Task: estimate the r2SCAN result for NbSiC2 (P3m1).
Answer: mean atomic volume 12.3 A^3/atom

Q: What does PET-OMAD-S (machine-learned potential) give for AlBP2 (R3m) (remark: without LO-TO splitting)?
A: The highest-frequency Γ mode without LO–TO splitting is 697 cm⁻¹.

Task: estimate the PBE+D3 result for GaSb (under biaxial strain of -2.4% in the (001) plane).
Answer: mean atomic volume 28.6 A^3/atom

In the lab, LiF (Fm-3m) shows a band gap of 13.7 eV (single crystal, optical absorption).
Q: What does GW (G₀W₀@PBEsol) give for LiF?
A: The computed E_g is 13.57 eV.